According to HSEsol, LiCuInGaO4 (P3m1, No. 156) (remark: doubtful: it includes the strain energy of another functional's geometry) has an energy of mixing from Cu2InGaO4 and Li2InGaO4 in the P-3m1 structure of -0.941 meV/atom.